Simulation summary

| Compound | Space group | Functional | Bulk modulus in the Reuss approximation at 300 K computed with a machine-learned force field [GPa] |
|---|---|---|---|
| cubic Ru3Ni2La5 | I2_13 | a learned potential, Reuss's bound at 300 K, on a structure that the potential relaxed and DFT didn't | 72 |